DFT results

Ag12CuIn3 (P4/mmm, #123) by PET-OMAD-S (machine-learned potential) -> formation enthalpy -0.02 eV atom⁻¹
BaCdCu2P2 (P-3m1, #164) by HSE (remark: doubtful: it includes the strain energy of another functional's geometry) -> formation enthalpy -0.48 eV atom⁻¹
TiCoCuNi (F-43m, #216) by HSE (remark: doubtful: a missing or small moment may come from starting with too little spin, or none) -> formation enthalpy 0.14 eV atom⁻¹
ordered Sn0.2Ge0.8Se (Immm, #71) by PET-MAD-S 1.6 (machine-learned potential) -> formation enthalpy -0.18 eV atom⁻¹